Calculated properties

According to r2SCAN+rVV10//rev-vdW-DF2, dissociation of adsorbed HCOOH into adsorbed HCO and OH on Ir(211) with 1.6 cyclopentadienyl (Cp) per nm² already adsorbed (periodic surface cell of 1.82 square nanometres) (remark: not checked against measurements) has a reaction energy (each species adsorbed separately) of -0.92 eV.

According to optB88-vdW//rev-vdW-DF2, Al(N(CH3)2)(Me-amd)(ads) → Al(N(CH3)2)(ads) + Me-amd(ads) on RuAl(110) (Al/Ru termination) (Me-amd: N,N'-dimethylacetamidinate) (remark: this method puts whole depositions too far uphill) has a reaction energy (each species adsorbed separately) of 0.44 eV.

According to HSE06-D3(BJ)//r2SCAN+rVV10, the etch step (*N)3Si(NH2) + HF(g) + H2O(g) → (*N)2SiF(NH2) + *NH + H2O(g) (HF breaking the Si-N back bond, with H2O as the proton's relay) on a-Si3N4 surface model with 4.3 NH2 sites and 4.3 NH sites per nm² (at the Si atom initially coordinated to four N atoms at 1.73, 1.73, 1.79 and 1.79 Å, breaking the 1.79 Å bond, 1.16 nm² supercell) (remark: not checked against measurements; one patch of a glass that a learned potential made; one site of one small amorphous model; the product has a lower form; the surface is metastable, as it has a lower form) has a reaction energy (from the separated reactants to the separated products, at the best site found) of -1.98 eV.

According to optB88-vdW//rev-vdW-DF2, the reaction Ni(Me-amd)* → Ni(CH3NC(CH3)NCH2)* + H* on Al-terminated NiAl(100) (Me-amd: N,N'-dimethylacetamidinate) (remark: this method puts whole depositions too far uphill) has a reaction energy (each species adsorbed separately) of -0.19 eV.

According to PBE0-D3(BJ) on r2SCAN+rVV10 geometries, the reaction Si-O + H2 → Si-H + H-O of one molecule with one Si-O bond in normal-density SiO2 continuous random network generated by bond switching (local geometry of one site selected for a low transition state: Si–O 1.64 Å, Si–O–Si 129°, 4 O nearest neighbours at the attacked Si, 2 Si at the leaving O) (remark: the same calculation in r2SCAN+rVV10 missed its lab check on reaction energies; the glass is a bond-switching model) has a reaction energy (from the free gas and the empty glass, negative if favourable) of 1.04 eV.

At the optB88-vdW//rev-vdW-DF2 level, the dissociation of adsorbed H2 into 2 H adatoms on Mo(321) at a Cp coverage of 2.4 nm⁻² (periodic surface cell of 1.67 square nanometres) (remark: not checked against measurements; the layer has a lower arrangement that the search missed) shows a reaction energy (each species adsorbed separately) of -0.91 eV.

At the optB88-vdW//rev-vdW-DF2 level, the reaction Ti(N(CH3)2)3(Cp)* → Ti(CH3NCH2)(N(CH3)2)2(Cp)* + H* on Si-terminated TiSi(210) (axes b < c < a) (remark: this method puts whole depositions too far uphill) shows a reaction energy (each species adsorbed separately) of 0.14 eV.

At the ωB97M-V//r2SCAN+rVV10 level, the ligand transfer F* + SiCl2(CH3)2 → Cl* + SiFCl(CH3)2, which hands Cl to a top Al atom (originally bonded to 5 F) on alpha-AlF3 (01-12), 5-fold coordinated site (in-plane supercell area: 1.92 nm2) (remark: not checked against measurements; the ligand ends on another atom) shows a reaction energy (from the most strongly bound state found to the separated products) of 1.57 eV.

At the RPBE//r2SCAN+rVV10 level, the etch step (*NH)(*O)Si(OH)2 + H2O(g) → (*O)Si(OH)3 + *NH2 (H2O breaking the Si-N back bond; once the site has reacted with 1 H2O) on a-Si2N2O slab carrying 1.7 NH2, 3.4 OH and 3.4 NH per nm² of surface (four-coordinate Si site, Si-O = 1.62/1.63/1.66 Å and Si-N = 1.71 Å in the initial state, 1.71 Å bond dissociates, 1.18 nm² periodic cell) (remark: not checked against measurements; its edge-sharing tetrahedra may be unusually reactive; one patch of a glass that a learned potential made; one site of one small amorphous model; the surface is metastable, as it has a lower form) shows a reaction energy (from the separated reactants to the product) of 1.41 eV.

At the rev-vdW-DF2 level, the dissociation of adsorbed CH3N into adsorbed CH3 and N on Mo/Si-terminated tetragonal MoSi2(110) (remark: not checked against measurements) shows a reaction energy (each species adsorbed separately) of 0.00 eV.

According to ωB97M-V//r2SCAN+rVV10, the ligand transfer F* + Sn(CH3)4 → CH3* + SnF(CH3)3, which hands CH3 to a top Zn atom (originally bonded to 4 F and 1 O) on fluorinated wurtzite ZnO (10-10) surface with an F coverage of 11.9 nm⁻² (in-plane supercell area: 1.34 nm2) (remark: not checked against measurements; the surface is metastable, as it has a lower form) has a reaction energy (from the separated reactants to the separated products, in the surface's lowest form found) of 0.37 eV.

At the rev-vdW-DF2//r2SCAN+rVV10 level, the reaction O-H* + MgCp2 → O-Mg(C5H5)* + CpH (first ligand exchange) on hydroxylated monoclinic ZrO2(-111) with 2.3 singly coordinated (terminal) OH, 2.3 bridging OH and 2.3 H2O per nm² (1.33 nm² simulation cell) (remark: not checked against measurements) shows a reaction energy (from the separated reactants to the separated products) of -1.32 eV, a reaction energy (from the separated reactants to the adsorbed products, before desorption) of -1.50 eV and a desorption energy of the gaseous product of 0.18 eV.

At the r2SCAN+rVV10//rev-vdW-DF2 level, the reaction BHOC(CF3)(CHC(CF3)(O))* → BOC(CF3)(CHC(CF3)(O))* + H* on Rh(100) (remark: not checked against measurements) shows a reaction energy (each species adsorbed separately) of -0.84 eV.

According to rev-vdW-DF2//r2SCAN+rVV10, the reaction Ga(CH3)2* → GaCH3* + CH3* (decomposition of an adsorbed fragment; the group's CH3 moves to a surface Al atom that is three or more bonds from its site, and its Ga atom bonds to a surface N atom that is two bonds from its site) at two bonded surface atoms (Al-H and N-Ga(CH3)2) on otherwise clean AlN(10-10) surface (1.23 nm² simulation cell) (remark: not checked against measurements) has a reaction energy of 0.00 eV and a reaction energy (to the product, at the best site found) of -0.17 eV.

According to rev-vdW-DF2//r2SCAN+rVV10, the etch step (*Si)2SiBr2 → the surface without it + SiBr2(g) (SiBr2 leaving; once the site has reacted with 1 HBr) on Si(111), with one H on each top Si atom (1.15 nm² cell) (remark: not checked against measurements) has a reaction energy (to the adsorbed products, before desorption) of 2.09 eV.

At the optB88-vdW//rev-vdW-DF2 level, the reaction Rh(PF3)* → Rh* + PF3* on Al/Rh-terminated RhAl(110) precovered with 4.0 Al(CH3) per nm² (1.01 nm² cell) (remark: this method puts whole depositions too far uphill) shows a reaction energy (each species adsorbed separately) of -0.23 eV.